DFT results

Formula	Space group	System	Theory	Result
monoclinic K5SnAs3	P2_1/c, #14	119Sn Mössbauer spectrum	r²SCAN+rVV10	δIS (Sn, rel. to CaSnO3 or SnO2) 1.72 mm/s; quadrupole splitting ΔEQ of Sn 0.61 mm/s; electric field gradient (EFG) Vzz at tin nuclei -6.63 ×10²¹ V/m²; quadrupole asymmetry parameter for tin 0.81
orthorhombic TlAgTeO3	Iba2, #45	-	r²SCAN+rVV10	electron band mass 0.67 m_0